Simulation summary

With DFT (PBEsol), we obtain for GeSiC2 [P-4m2] a volume of 11.1 A^3/atom. With GW (G0W0 from PBE), we obtain for BAs [F4̄3m, No. 216] (same cell size and shape as BP) a computed bandgap of 1.60 eV. Measurements on unstrained BAs (cubic, F-43m) find a band gap of 1.81 eV.